Calculated properties

orthorhombic CuFeGe2Mn (Pmma); r2SCAN meta-GGA; per-atom electron population of the occupied Mn(3d) states: 5.8; DOS-weighted average of E − EF over occupied Mn 3d states: -2.60 eV; per-atom electron population of the occupied Fe(3d) states: 6.9; DOS-weighted average of E − EF over occupied Fe 3d states: -2.74 eV; per-atom electron population of the occupied Cu(3d) states: 9.7; DOS-weighted average of E − EF over occupied Cu 3d states: -3.37 eV
LaPd2Al5 (Immm); r2SCAN meta-GGA; per-atom electron population of the occupied Al(3p) states: 2.1; DOS-weighted average of E − EF over occupied Al 3p states: -3.44 eV
Ba2Cu6As3 (P-62m); r2SCAN meta-GGA; per-atom electron population of the occupied As(4p) states: 4.5; DOS-weighted average of E − EF over occupied As 4p states: -3.08 eV
hexagonal MnSn3Ti5 (P6_3/mcm); r2SCAN meta-GGA; per-atom electron population of the occupied Sn(5p) states: 3.2; DOS-weighted average of E − EF over occupied Sn 5p states: -2.96 eV
monoclinic GeLa2S5 (P2_1/c); r2SCAN meta-GGA; per-atom electron population of the occupied S(3p) states: 4.7; occupied S 3p band centre relative to the VBM: -2.01 eV
tetragonal Ga8MnZr2 (P4/mmm); r2SCAN meta-GGA; per-atom electron population of the occupied Ga(4p) states: 2.0; DOS-weighted average of E − EF over occupied Ga 4p states: -4.06 eV
hexagonal GeMn3Sn2 (P6/mmm); r2SCAN meta-GGA; per-atom electron population of the occupied Mn(3d) states: 5.8; DOS-weighted average of E − EF over occupied Mn 3d states: -2.19 eV; per-atom electron population of the occupied Sn(5s) states: 1.4; DOS-weighted average of E − EF over occupied Sn 5s states: -7.96 eV; per-atom electron population of the occupied Sn(5p) states: 2.9; DOS-weighted average of E − EF over occupied Sn 5p states: -3.52 eV
Rb2BaP4O12 (I-4); r2SCAN meta-GGA; per-atom electron population of the occupied Rb(4p) states: 6.0; occupied Rb 4p band centre relative to the VBM: -7.94 eV; per-atom electron population of the occupied Ba(5p) states: 5.9; occupied Ba 5p band centre relative to the VBM: -9.16 eV; per-atom electron population of the occupied P(3p) states: 1.2; occupied P 3p band centre relative to the VBM: -5.01 eV
hexagonal AgCa2Pd3 (P6_3/mmc); r2SCAN meta-GGA; per-atom electron population of the occupied Pd(4d) states: 9.6; DOS-weighted average of E − EF over occupied Pd 4d states: -2.68 eV; per-atom electron population of the occupied Ag(4d) states: 9.9; DOS-weighted average of E − EF over occupied Ag 4d states: -5.09 eV
hexagonal Ag5KS3 (P-62c); r2SCAN meta-GGA; per-atom electron population of the occupied K(3p) states: 6.0; occupied K 3p band centre relative to the VBM: -13.67 eV; per-atom electron population of the occupied Ag(4d) states: 9.8; occupied Ag 4d band centre relative to the VBM: -3.86 eV; per-atom electron population of the occupied S(3p) states: 5.0; occupied S 3p band centre relative to the VBM: -2.84 eV
monoclinic Br5CuKMn (C2/c); r2SCAN+U+rVV10; per-atom electron population of the occupied K(3p) states: 6.0; DOS-weighted average of E − EF over occupied K 3p states: -12.60 eV; per-atom electron population of the occupied Cu(3d) states: 9.5; DOS-weighted average of E − EF over occupied Cu 3d states: -2.22 eV; per-atom electron population of the occupied Mn(3d) states: 5.2; DOS-weighted average of E − EF over occupied Mn 3d states: -3.73 eV
Nb14RhZn (Cmmm); r2SCAN meta-GGA; per-atom electron population of the occupied Nb(4d) states: 4.3; DOS-weighted average of E − EF over occupied Nb 4d states: -1.79 eV; per-atom electron population of the occupied Rh(4d) states: 8.1; DOS-weighted average of E − EF over occupied Rh 4d states: -3.29 eV; per-atom electron population of the occupied Zn(3d) states: 9.9; DOS-weighted average of E − EF over occupied Zn 3d states: -7.23 eV
orthorhombic LaNi5P3 (Cmcm); r2SCAN meta-GGA; per-atom electron population of the occupied La(5d) states: 2.3; DOS-weighted average of E − EF over occupied La 5d states: -3.35 eV; per-atom electron population of the occupied La(4f) states: 0.2; DOS-weighted average of E − EF over occupied La 4f states: -2.16 eV; per-atom electron population of the occupied Ni(3d) states: 8.9; DOS-weighted average of E − EF over occupied Ni 3d states: -2.44 eV
tetragonal Au8Mn4Pd3 (P4/mmm); r2SCAN meta-GGA; per-atom electron population of the occupied Mn(3d) states: 5.4; DOS-weighted average of E − EF over occupied Mn 3d states: -3.44 eV; per-atom electron population of the occupied Pd(4d) states: 9.5; DOS-weighted average of E − EF over occupied Pd 4d states: -2.76 eV; per-atom electron population of the occupied Au(5d) states: 9.7; DOS-weighted average of E − EF over occupied Au 5d states: -4.81 eV
orthorhombic BaNiO5Tb2 (Immm); r2SCAN+U; per-atom electron population of the occupied O(2p) states: 5.1; occupied O 2p band centre relative to the VBM: -2.44 eV
Pu2MgGe2 (P4/mbm); r2SCAN meta-GGA; per-atom electron population of the occupied Pu(6d) states: 2.5; DOS-weighted average of E − EF over occupied Pu 6d states: -2.42 eV; per-atom electron population of the occupied Pu(5f) states: 5.3; DOS-weighted average of E − EF over occupied Pu 5f states: -0.98 eV; per-atom electron population of the occupied Ge(4s) states: 1.2; DOS-weighted average of E − EF over occupied Ge 4s states: -8.36 eV
Ni12GaGe3 (P4/mmm); r2SCAN meta-GGA; per-atom electron population of the occupied Ge(4s) states: 1.5; DOS-weighted average of E − EF over occupied Ge 4s states: -9.78 eV; per-atom electron population of the occupied Ge(4p) states: 3.0; DOS-weighted average of E − EF over occupied Ge 4p states: -4.97 eV
Pb4AtBr7 (P3m1); r2SCAN+rVV10; per-atom electron population of the occupied Pb(6s) states: 2.0; occupied Pb 6s band centre relative to the VBM: -6.79 eV; per-atom electron population of the occupied Pb(6p) states: 1.4; per-atom electron population of the occupied At(6p) states: 5.2; occupied At 6p band centre relative to the VBM: -1.01 eV; per-atom electron population of the occupied Br(4p) states: 5.4
orthorhombic BaGa2Rh (Pmmn); r2SCAN meta-GGA; per-atom electron population of the occupied Ga(4p) states: 2.3; DOS-weighted average of E − EF over occupied Ga 4p states: -2.88 eV
triclinic C17H13NO5 (P-1); r2SCAN+rVV10; per-atom electron population of the occupied N(2p) states: 3.6; occupied N 2p band centre relative to the VBM: -4.18 eV
monoclinic NbSb4Ta (Cm); r2SCAN meta-GGA; per-atom electron population of the occupied Ta(5d) states: 4.2; DOS-weighted average of E − EF over occupied Ta 5d states: -2.38 eV; per-atom electron population of the occupied Nb(4d) states: 4.5; DOS-weighted average of E − EF over occupied Nb 4d states: -2.31 eV; per-atom electron population of the occupied Sb(5s) states: 1.6; DOS-weighted average of E − EF over occupied Sb 5s states: -9.59 eV
cubic CMg2Rh6 (Fm-3m); r2SCAN meta-GGA; per-atom electron population of the occupied Rh(4d) states: 8.3; DOS-weighted average of E − EF over occupied Rh 4d states: -2.58 eV; per-atom electron population of the occupied C(2p) states: 3.1; DOS-weighted average of E − EF over occupied C 2p states: -5.93 eV
tetragonal AgAlV (P4/nmm); r2SCAN meta-GGA; per-atom electron population of the occupied V(3d) states: 4.0; DOS-weighted average of E − EF over occupied V 3d states: -1.49 eV; per-atom electron population of the occupied Ag(4d) states: 9.8; DOS-weighted average of E − EF over occupied Ag 4d states: -5.40 eV; per-atom electron population of the occupied Al(3p) states: 2.5; DOS-weighted average of E − EF over occupied Al 3p states: -3.39 eV
tetragonal GeSe2SiZr2 (P-4m2); r2SCAN meta-GGA; per-atom electron population of the occupied Zr(4d) states: 3.0; DOS-weighted average of E − EF over occupied Zr 4d states: -3.39 eV; per-atom electron population of the occupied Ge(4s) states: 1.3; DOS-weighted average of E − EF over occupied Ge 4s states: -9.26 eV; per-atom electron population of the occupied Ge(4p) states: 2.8; DOS-weighted average of E − EF over occupied Ge 4p states: -3.87 eV
monoclinic Mo4O16Rb4Th (C2/c); r2SCAN meta-GGA; per-atom electron population of the occupied Rb(4p) states: 6.0; occupied Rb 4p band centre relative to the VBM: -8.19 eV; per-atom electron population of the occupied Th(6d) states: 1.3; occupied Th 6d band centre relative to the VBM: -3.22 eV; per-atom electron population of the occupied Th(5f) states: 0.6; occupied Th 5f band centre relative to the VBM: -1.97 eV
Na3Cd2PdO6 (C2/m); r2SCAN meta-GGA; per-atom electron population of the occupied Cd(4d) states: 9.9; DOS-weighted average of E − EF over occupied Cd 4d states: -6.62 eV; per-atom electron population of the occupied Pd(4d) states: 7.8; DOS-weighted average of E − EF over occupied Pd 4d states: -3.69 eV; per-atom electron population of the occupied O(2p) states: 5.1; DOS-weighted average of E − EF over occupied O 2p states: -2.14 eV
AcOCl (P4/nmm); r2SCAN meta-GGA; per-atom electron population of the occupied Cl(3p) states: 5.4; occupied Cl 3p band centre relative to the VBM: -2.03 eV
monoclinic C2H12GaN2O11P3 (Cc); r2SCAN+rVV10; per-atom electron population of the occupied Ga(4p) states: 0.8; occupied Ga 4p band centre relative to the VBM: -5.26 eV; per-atom electron population of the occupied C(2p) states: 2.9; occupied C 2p band centre relative to the VBM: -4.98 eV; per-atom electron population of the occupied P(3p) states: 1.1; occupied P 3p band centre relative to the VBM: -5.29 eV
tetragonal Ag4InZn (P4/mmm); r2SCAN meta-GGA; per-atom electron population of the occupied Ag(4d) states: 9.8; DOS-weighted average of E − EF over occupied Ag 4d states: -5.09 eV; per-atom electron population of the occupied Zn(3d) states: 10; DOS-weighted average of E − EF over occupied Zn 3d states: -7.76 eV; per-atom electron population of the occupied In(5s) states: 1.3; DOS-weighted average of E − EF over occupied In 5s states: -5.74 eV
orthorhombic BiO7Ru2Y (Imma); r2SCAN meta-GGA; per-atom electron population of the occupied Ru(4d) states: 5.9; occupied Ru 4d band centre relative to the VBM: -3.59 eV; per-atom electron population of the occupied O(2p) states: 4.9; occupied O 2p band centre relative to the VBM: -4.50 eV
monoclinic Cl4GaHgTl (C2/m); r2SCAN+rVV10; per-atom electron population of the occupied Tl(6s) states: 2.0; occupied Tl 6s band centre relative to the VBM: -3.76 eV; per-atom electron population of the occupied Tl(6p) states: 0.7; per-atom electron population of the occupied Hg(5d) states: 10; occupied Hg 5d band centre relative to the VBM: -4.44 eV; per-atom electron population of the occupied Ga(4s) states: 0.9
hexagonal Cr6P4Ti (P-6m2); r2SCAN meta-GGA; per-atom electron population of the occupied Ti(3d) states: 2.9; DOS-weighted average of E − EF over occupied Ti 3d states: -2.54 eV; per-atom electron population of the occupied Cr(3d) states: 5.3; DOS-weighted average of E − EF over occupied Cr 3d states: -2.31 eV; per-atom electron population of the occupied P(3p) states: 3.7; DOS-weighted average of E − EF over occupied P 3p states: -4.94 eV